Crystal	Space group	System	Functional	Result
TiV2Mn	Immm	(010) surface, 12.4 Å film	PBEsol	⟨d_NN⟩ 2.438 Å; film thickness (nucleus to nucleus) 10.22 Å; shortest nearest-neighbor distance 2.353 Å
alpha-Np	-	(001) surface plane, 3.5 Å thick	r2SCAN	⟨d_NN⟩ 2.366 Å; film thickness (nucleus to nucleus) 2.963 Å; shortest nearest-neighbor distance 2.326 Å
LaAuAs	P63/mmc, No. 194	(11-20) surface plane, 6.6 Å thick	PBEsol	⟨d_NN⟩ 2.750 Å; film thickness (nucleus to nucleus) 4.725 Å; shortest nearest-neighbor distance 2.522 Å
ThPt2	I4/mmm, No. 139	(100) surface plane, 8.3 Å thick	r2SCAN	⟨d_NN⟩ 2.843 Å; film thickness (nucleus to nucleus) 6.246 Å; shortest nearest-neighbor distance 2.785 Å
Fe2Ga3	P-3m1, No. 164	(0001) surface plane, 14.6 Å thick	r2SCAN	⟨d_NN⟩ 2.431 Å; film thickness (nucleus to nucleus) 13.90 Å; shortest nearest-neighbor distance 2.383 Å
ordered Mg0.2Cd0.8S0.6Te0.4	I-4m2, No. 119	(100) surface plane, 4.3 Å thick	HSE06	⟨d_NN⟩ 2.538 Å; film thickness (nucleus to nucleus) 3.740 Å; shortest nearest-neighbor distance 2.452 Å
Ti3Cu2Al4	C2/m, No. 12	(001) surface plane, 6.8 Å thick	r2SCAN	⟨d_NN⟩ 2.528 Å; film thickness (nucleus to nucleus) 5.181 Å; shortest nearest-neighbor distance 2.424 Å
Mg3AuZn2	P4/mmm	(110) surface, 4.7 Å film	r2SCAN	⟨d_NN⟩ 2.780 Å; film thickness (nucleus to nucleus) 2.765 Å; shortest nearest-neighbor distance 2.762 Å
In3Se2S2	C2/m, No. 12	(010) surface plane, 3.9 Å thick	r2SCAN	⟨d_NN⟩ 2.534 Å; film thickness (nucleus to nucleus) 2.759 Å; shortest nearest-neighbor distance 2.502 Å
MnPt2Al	-	(110) film, about 12 Å thick, with Ga for the outermost Al	PBEsol	⟨d_NN⟩ 2.597 Å; vertical distance between the top and bottom atoms 10.84 Å; substituent–host nearest-neighbor distance in the film 2.580 Å
Pb5HgTe6	C2/m	(010) surface, 20.3 Å film	r2SCAN	⟨d_NN⟩ 3.035 Å; film thickness (nucleus to nucleus) 19.07 Å; shortest nearest-neighbor distance 2.658 Å
ZrNb2WN4	P3m1, No. 156	(11-20) surface plane, 5.9 Å thick	r2SCAN	⟨d_NN⟩ 2.059 Å; film thickness (nucleus to nucleus) 4.649 Å; shortest nearest-neighbor distance 1.987 Å
AgCuSn	I4/mmm	(100) surface, 4.1 Å film	PBEsol	⟨d_NN⟩ 2.572 Å; film thickness (nucleus to nucleus) 3.542 Å; shortest nearest-neighbor distance 2.495 Å
Zr2CS MAX phase	P63/mmc	(11-20) surface, 8.5 Å film	r2SCAN	⟨d_NN⟩ 2.334 Å; film thickness (nucleus to nucleus) 7.267 Å; shortest nearest-neighbor distance 2.218 Å
InAl2As3	Cc, No. 9	(010) surface plane, 12.3 Å thick	HSE06	⟨d_NN⟩ 2.472 Å; film thickness (nucleus to nucleus) 10.71 Å; shortest nearest-neighbor distance 2.413 Å
Zr6GaBi2	P-62m, No. 189	(10-10) surface plane, 19.9 Å thick	r2SCAN	⟨d_NN⟩ 2.869 Å; film thickness (nucleus to nucleus) 18.05 Å; shortest nearest-neighbor distance 2.707 Å
Mg4Pt2GaGe	-	slab model of the (11-20) surface, about 11 Å thick, orientation given in the ordered crystal's axes, with mercury in place of the outermost magnesium	PBEsol	⟨d_NN⟩ 2.613 Å; vertical distance between the top and bottom atoms 9.840 Å; substituent–host nearest-neighbor distance in the film 2.821 Å
Mg2CdZnO4	I-42m	(100) surface, 9.4 Å film	r2SCAN	⟨d_NN⟩ 1.945 Å; film thickness (nucleus to nucleus) 9.065 Å; shortest nearest-neighbor distance 1.854 Å
BaIr2Sn2	I4/mmm, No. 139	(101) surface plane, 8.3 Å thick	r2SCAN	⟨d_NN⟩ 2.686 Å; film thickness (nucleus to nucleus) 7.635 Å; shortest nearest-neighbor distance 2.509 Å
V3WRu2	Cmmm, No. 65	(010) surface plane, 12.7 Å thick	r2SCAN	⟨d_NN⟩ 2.541 Å; film thickness (nucleus to nucleus) 10.64 Å; shortest nearest-neighbor distance 2.418 Å
BaMgPt2Al	I-4m2, No. 119	(100) surface plane, 4.3 Å thick	r2SCAN	⟨d_NN⟩ 2.610 Å; film thickness (nucleus to nucleus) 3.617 Å; shortest nearest-neighbor distance 2.403 Å
ordered MoSe0.5Te1.5	Cm, No. 8	ultrathin sheet, 3 layers thick	r²SCAN+rVV10	⟨d_NN⟩ 2.627 Å; vertical distance between the top and bottom atoms 17.71 Å; mean layer spacing 7.019 Å
Fe3Sn	P63/mmc, No. 194	(10-10) surface plane, 9.3 Å thick	PBEsol	⟨d_NN⟩ 2.451 Å; film thickness (nucleus to nucleus) 7.933 Å; shortest nearest-neighbor distance 2.342 Å
Nb5Mn4Ru	P4/mmm, No. 123	(110) surface plane, 6.5 Å thick	PBEsol	⟨d_NN⟩ 2.564 Å; film thickness (nucleus to nucleus) 4.472 Å; shortest nearest-neighbor distance 2.470 Å
Cu3Sn	-	slab model of the (0001) surface, thickness ≈ 8 Å, Sb substituted for the outermost Sn	PBEsol	⟨d_NN⟩ 2.589 Å; vertical distance between the top and bottom atoms 6.758 Å; substituent–host nearest-neighbor distance in the film 2.762 Å
MgGa2	P63/mmc, No. 194	(0001) surface plane, 10.2 Å thick	r2SCAN	⟨d_NN⟩ 2.718 Å; film thickness (nucleus to nucleus) 9.995 Å; shortest nearest-neighbor distance 2.584 Å
Cr4ZnC2P	P-6m2	(11-20) surface, 7.2 Å film	PBEsol	⟨d_NN⟩ 2.033 Å; film thickness (nucleus to nucleus) 6.429 Å; shortest nearest-neighbor distance 1.872 Å
CsRbPdSe2	Imm2, No. 44	(100) surface plane, 15.3 Å thick	r2SCAN	⟨d_NN⟩ 2.843 Å; film thickness (nucleus to nucleus) 14.36 Å; shortest nearest-neighbor distance 2.360 Å
WPd3	Pmmn, No. 59	(100) surface plane, 9.0 Å thick	r2SCAN	⟨d_NN⟩ 2.641 Å; film thickness (nucleus to nucleus) 6.850 Å; shortest nearest-neighbor distance 2.565 Å
HfZr2STe5	Cm, No. 8	ultrathin sheet, 2 layers thick	r²SCAN+D3(BJ)	⟨d_NN⟩ 2.772 Å; vertical distance between the top and bottom atoms 10.43 Å; mean layer spacing 6.753 Å
Ca2MnBr6	C2/m, No. 12	ultrathin sheet, 2 layers thick	r²SCAN+rVV10	⟨d_NN⟩ 2.779 Å; vertical distance between the top and bottom atoms 9.553 Å; mean layer spacing 6.310 Å
MgCo2B2	I4/mmm	(100) surface, 3.4 Å film	r2SCAN	⟨d_NN⟩ 1.964 Å; film thickness (nucleus to nucleus) 2.333 Å; shortest nearest-neighbor distance 1.742 Å